{"formula": "Y2C3", "sg": "I-43d", "xc": "DFT (PBE)", "formation energy [eV per atom]": -0.28}
{"formula": "Sm3PbN", "sg": "Pm-3m", "xc": "DFT (PBEsol)", "ΔE(f → empty bands) in the Hubbard-I limit [eV]": 5.4}
{"formula": "monoclinic Cr2 O6 Ta1", "sg": "P2₁", "xc": "r²SCAN+U", "magnetic moment per atom [μB/atom]": 0.56}
{"formula": "tetragonal Fe1 Ir2 Mn3", "sg": "I4₁md", "xc": "r2SCAN meta-GGA", "formation energy [eV per atom]": -0.32}
{"formula": "CsHg2Br5", "sg": "P21/m", "xc": "DFT (PBE)", "mass per unit volume [g/cm^3]": 4.81, "energy relative to competing phases [meV/atom]": -2, "E_coh [eV per atom]": 1.84}
{"formula": "tetragonal ordered CsI₀.₈Br₀.₂", "sg": "P4/m", "xc": "HSE06 hybrid DFT", "calculated VBM–CBM gap [eV]": 4.94}
{"formula": "orthorhombic Ir1 Si1 Ti1", "sg": "Pnma", "xc": "DFT (PBE)", "magnetic moment per atom [μB/atom]": 0.00}
{"formula": "orthorhombic Be2 Cs2 Pt1 Se4", "sg": "Cmc2₁", "xc": "r²SCAN with spin-orbit coupling", "r²SCAN spin-splitting energy ΔE at the VBM [meV]": 1, "conduction-band-edge spin splitting calculated with r²SCAN [meV]": 5, "valley splitting at the valence band maximum (r2SCAN) [meV]": 0.000}
{"formula": "monoclinic Cr1 Na1 O6 S1", "sg": "P2₁/m", "xc": "r²SCAN+U", "magnetic moment per atom [μB/atom]": 0.00}
{"formula": "tetragonal Ba7 O12", "sg": "I4mm", "xc": "evGW0", "calculated VBM–CBM gap [eV]": 3.16}
{"formula": "hexagonal Co1 Sb2 Zr6", "sg": "P6̄2m", "xc": "DFT (PBE)", "volume [Å³/atom]": 21.3}
{"formula": "Nb2FeC", "sg": "P63/mmc", "xc": "DFT (PBE)", "magnetic moment per atom [μB/atom]": 0.42}
{"formula": "orthorhombic Fe1 Mg1 Ni1 O4", "sg": "Imma", "xc": "r²SCAN+U", "mass per unit volume [g/cm^3]": 4.60, "energy relative to competing phases [meV/atom]": 64, "DOS at E_F [per eV per atom]": 0.31}
{"formula": "CuScS2", "sg": "P3m1", "xc": "r2SCAN meta-GGA", "magnetic moment per atom [μB/atom]": 0.00}
{"formula": "rhombohedral Eu3 I3 P1", "sg": "R3̄c", "xc": "r²SCAN+rVV10", "calculated VBM–CBM gap [eV]": 0.29}
{"formula": "Ce3Pt2", "sg": "R-3", "xc": "r2SCAN meta-GGA", "maximum local moment m_max [μB]": 1.05, "magnetization [T]": 0.33, "unsigned degree of spin polarisation at E_F [%]": 29, "energy gain of the FM state over the most stable alternative spin configuration [meV per magnetic atom]": 4}
{"formula": "monoclinic B2 O3", "sg": "Cm", "xc": "r²SCAN+rVV10", "magnetic moment per atom [μB/atom]": 0.00}
{"formula": "triclinic F6 Rb1 Sn2 Tl1", "sg": "P1", "xc": "r²SCAN+rVV10", "mass per unit volume [g/cm^3]": 5.53, "energy relative to competing phases [meV/atom]": 23, "E_coh [eV per atom]": 4.02}
{"formula": "BaSn(BO3)2", "sg": "R-3", "xc": "HSE06 hybrid DFT", "calculated minimum direct band gap [eV]": 6.07}
{"formula": "tetragonal Ba1 Co2 O5 Sr1", "sg": "P4/mbm", "xc": "PBE+U", "mass per unit volume [g/cm^3]": 5.57}
{"formula": "tetragonal N1 Sb1 U1", "sg": "P4/nmm", "xc": "the free ion's multiplets", "theoretical free-ion effective moment per f ion at 300 K [μB]": 3.7}
{"formula": "rock-salt BaO", "experiment": "density 5.992 g/cm³, cohesive energy 983 kJ/mol (298.15 K, enthalpy of atomisation at 298 K)", "xc": "DFT (PBE)", "mass per unit volume [g/cm^3]": 5.88, "energy relative to competing phases [meV/atom]": -1107, "E_coh [eV per atom]": 5.02}
{"formula": "rhombohedral Hf2 Hg1 S1", "sg": "R3̄m", "xc": "r2SCAN meta-GGA", "magnetic moment per atom [μB/atom]": 0.00}
{"formula": "rhombohedral B4 N1 Sc1 Y2", "sg": "R3m", "xc": "r2SCAN meta-GGA", "incompressibility [GPa]": 175}